formula; case; method; remark; result
dissociation of adsorbed N2H4 to adsorbed NH2NH and H on Ir(111) with 3.1 preadsorbed acetylacetonate ligands per nm²; 1.61 nm² cell, acac: acetylacetonate; harmonic transition-state theory on optB88-vdW//rev-vdW-DF2; "the same calculation in rev-vdW-DF2 missed its lab check on clean surfaces' barriers; the layer has a lower arrangement that the search missed; the barrier may be too high, as the path starts above the reactants' lowest state; the search may have missed a lower arrangement of the layer; any barrier to entering the layer is left out"; common logarithm of the reaction probability per surface collision from the gas phase at 300 °C, layer blocking not included -0.5
(CH3)2NNH2* → CH3N(CH2)NH2* + H* on Mo(110), 1.1 C6H5CH3 per nm² precoverage; surface cell area 1.75 nm²; harmonic transition-state theory on optB88-vdW//rev-vdW-DF2; "the same calculation in rev-vdW-DF2 missed its lab check on clean surfaces' barriers; any barrier to entering the layer is left out; may be too fast, as any rise to the separated fragments isn't counted"; common logarithm of the reaction probability per surface collision from the gas phase at 300 °C, layer blocking not included 0.0
reaction Ru(CH2CHCH2)2(cod)* → Ru(CH2CHCH2)(CH2CCH2)(cod)* + H* on Ru(0001) precovered with 7.5 O per nm²; 1.59 nm² cell, cod: 1,5-cyclooctadiene; harmonic transition-state theory on r²SCAN+rVV10//rev-vdW-DF2; "the same calculation in rev-vdW-DF2 missed its lab check on clean surfaces' barriers; any barrier to entering the layer is left out; may be too fast, as any rise to the separated fragments isn't counted"; common logarithm of the reaction probability per surface collision from the gas phase at 300 °C, layer blocking not included 0.0
reaction Co(iPr-dad)2* → Co(iPr-dad)* + iPr-dad* on Si-terminated CoSi2(111) precovered with 6.1 H per nm²; 1.49 nm² cell, iPr-dad: 1,4-diisopropyl-1,4-diazabutadiene; harmonic transition-state theory on RPBE//rev-vdW-DF2; "a structure isn't fully relaxed; any barrier to entering the layer is left out; may be too fast, as any rise to the separated fragments isn't counted"; common logarithm of the reaction probability per surface collision from the gas phase at 300 °C, layer blocking not included -29.5
dissociation SiH3Cl* → SiH3* + Cl* on the mixed Ru/Si-terminated RuSi(110) surface (CsCl structure) precovered with 6.2 CO per nm²; surface cell area 0.97 nm²; harmonic transition-state theory on r²SCAN+rVV10//rev-vdW-DF2; the same calculation in rev-vdW-DF2 missed its lab check on clean surfaces' barriers; common logarithm of the reaction probability per surface collision from the gas phase at 300 °C, layer blocking not included -1.5
RhF6(a) → RhF5(a) + F(a) on the Rh(111) surface with a preadsorbed aluminum density of 11.9 atoms/nm²; surface cell area 1.01 nm²; harmonic transition-state theory on RPBE//rev-vdW-DF2; "the search may have missed a lower arrangement of the layer; may be too fast, as any rise to the separated fragments isn't counted; further bonds break past the saddle"; log10 of the reactive sticking probability at 300 °C 0.0
the reaction NiCp(NO)* → Ni(Cp)* + NO* on Al/Ni-terminated NiAl(110) precovered with 22.4 Ni per nm²; 0.94 nm² cell; harmonic transition-state theory on optB88-vdW//rev-vdW-DF2; "the same calculation in rev-vdW-DF2 missed its lab check on clean surfaces' barriers; the surface itself rearranges; the layer rearranges into a higher form than its reference, and a lower one may exist; may be too fast, as any rise to the separated fragments isn't counted"; log10 of the reactive sticking probability at 300 °C 0.0
reaction Ni(Me-amd)2* → Ni(Me-amd)* + Me-amd* on Ni/Si-terminated NiSi(111) precovered with 7.8 Ni per nm²; 1.54 nm² cell, Me-amd: N,N'-dimethylacetamidinate; harmonic transition-state theory on optB88-vdW//rev-vdW-DF2; "the same calculation in rev-vdW-DF2 missed its lab check on clean surfaces' barriers; the saddle has no imaginary mode on a rigid slab; may be too fast, as any rise to the separated fragments isn't counted"; log10 of the reactive sticking probability at 300 °C 0.0
the reaction SiH3Cl* → SiH3* + Cl* on Co/Si-terminated CoSi(100) precovered with 3.2 Me-amd per nm²; 1.56 nm² cell, Me-amd: N,N'-dimethylacetamidinate; harmonic transition-state theory on optB88-vdW//rev-vdW-DF2; "the same calculation in rev-vdW-DF2 missed its lab check on clean surfaces' barriers; the layer has a lower arrangement that the search missed"; common logarithm of the reaction probability per surface collision from the gas phase at 300 °C, layer blocking not included -4.5
the reaction Ru(C6H6)(chd)* → Ru(cyclo[CCHCHCHCHCH])(chd)* + H* on Al-terminated RuAl(100) precovered with 6.2 CH3 per nm²; 1.61 nm² cell, chd: 1,3-cyclohexadiene; harmonic transition-state theory on RPBE//rev-vdW-DF2; "the barrier may be too high, as the path starts above the reactants' lowest state; may be too fast, as any rise to the separated fragments isn't counted"; common logarithm of the reaction probability per surface collision from the gas phase at 300 °C, layer blocking not included -40.5